Computed values

CaO2 in Cmcm, No. 63 (+3% biaxial strain parallel to (001), zero out-of-plane strain) was studied in AM05, where its calculated electronic band gap equals 2.34 eV.

Within AM05, ordered Mg0.2Cd0.8Te in I-4m2, No. 119 ((001) in-plane biaxial strain of -2%) is found to have an elastic strain energy of 3.514 meV per atom and a ⟨σ_∥⟩ (tension positive) of -0.820 GPa.

HfSnPt2Se8 in P2/m (+2.4% uniaxial strain along [100]) was studied in r2SCAN+D3(BJ), where its calculated direct gap E_g,dir equals 0.873 eV.

Within hybrid DFT (HSE06), Lu2C3N6 in C2/m is found to have a calculated direct gap E_g,dir of 3.888 eV.

ZnMg3SeS3 in Pmm2, No. 25 was studied in DFT (r2SCAN), where its highest zone-center phonon frequency of the computed cell equals 356.9 cm-1.

SrMgAu2In2 in P-3m1, No. 164 was studied in DFT (LDA), where its near-Fermi-level density of states (DOS, window half-width ≈ 0.2 eV) equals 0.403 states/eV per atom.

Pt2AsTe in P-6m2, No. 187 was studied in DFT (r2SCAN), where its heat of formation equals -0.18 eV/atom.

BeZn4Se2Te3 in Cm, No. 8 was studied in hybrid DFT (HSE06), where its calculated direct gap E_g,dir equals 2.135 eV.

Within PET-OMAD-S+D3(BJ) (machine-learned potential), HfPt3S3Se5 in Pm, No. 6 (remark: doubtful: it relaxed to a cell whose proportions differ from the given one's by over 8%) is found to have an atomic volume of 19.0 Å^3/atom.

Within DFT (r2SCAN), Cs5H3F2 in C2/m, No. 12 ((001) in-plane biaxial strain of +1.2%) is found to have a lattice parameter along the a axis of 14.70 Å, a unit-cell parameter b of 4.433 Å, a unit-cell edge length c of 10.70 Å, a ρ of 3.870 g/cm3, a mean distance to the closest neighbouring atom of 3.063 Å and a distance from cesium to the closest atom in its first coordination shell of 3.028 Å.

In5GaAsPSb4 in Cm, No. 8 was studied in PET-MAD-S 1.6 (machine-learned potential), where its atomic volume equals 31.1 Å^3/atom.

Within DFT (r2SCAN), ordered Sr0.25Ca0.75S in P4/mmm, No. 123 is found to have a wavenumber of the lowest-lying optical phonon at the Brillouin zone centre (negative if imaginary) of 75.93 cm-1, an average high-frequency dielectric constant of 4.503, a directionally averaged long-wavelength refractive index of 2.122 and a birefringence (n_e − n_o) of 0.001.

Within DFT-PBEsol, Ni2Co3 in R-3m, No. 166 is found to have a near-Fermi-level density of states (DOS, window half-width ≈ 0.2 eV) of 0.997 states/eV per atom, a spin polarisation of the electronic states near the Fermi level of -68.76 %, a G_Hill of 122.9 GPa, a modulus of elasticity (Hill average) of 314.4 GPa, an elastic constant C11 of 434.9 GPa and an elastic constant C12 of 153.3 GPa.

ordered Cd0.5Hg0.5Se in R3m, No. 160 was studied in PET-MAD-S 1.6 (machine-learned potential), where its atomic volume equals 29.3 Å^3/atom.

PtPd in Pmmn, No. 59 was studied in hybrid DFT (HSE06), where its calculated electronic band gap equals 0.00 eV.

Within SCAN+rVV10, SnGe5P6 in Cm is found to have a calculated electronic band gap of 0.00 eV.